- monoclinic HfO2, C substitutional on O (CO), on the O site with 3 Hf neighbours at a mean 2.08 Å, net spin 0 μB at charge +2 and 1 μB at charge +1, in a metastable form at charge +2: DD-r2SCAN (remark: one charge is never the lowest (negative U); the spin is unsure; a lower electronic state was found) transition level above valence band (+2/+1) 3.08 eV, transition level below conduction band (+2/+1) 3.50 eV
- reactant complex of the gas-phase reaction HN(CH3)2 + SiF(OSiH3)3 → HF + Si(OSiH3)3(N(CH3)2), singlet; second reactant: a molecular model of a fluoride; surface modeled: silica: r2SCAN-D4//ωB97X-D3(BJ) (remark: not checked against measurements) enthalpy at 298 K relative to the separated reactants -34.9 kJ/mol
- the reaction SiI3N(CH3)2* → SiI2N(CH3)2* + I* on Si-terminated C54-TiSi2(111): RPBE//rev-vdW-DF2 (remark: not checked against measurements) reaction energy (each species adsorbed separately) -1.01 eV
- Nb (space group Im-3m), Cu diffusing by the vacancy mechanism, on Nb's site, paired with a vacancy of Nb: r²SCAN Bader charge of Cu (in the lowest state) -0.98 e, magnetic moment of Cu (in the lowest state) 0.0 μB, relaxation volume (in the lowest state) -14.5 Å³, shortest Cu-Nb distance (in the lowest state) 2.81 Å